Na2LiNb3Rh3In3 in Imm2 / r²SCAN+SOC / formation energy referenced to the F-43m phases of LiNbRhIn and NaNbRhIn: 4.607 meV/atom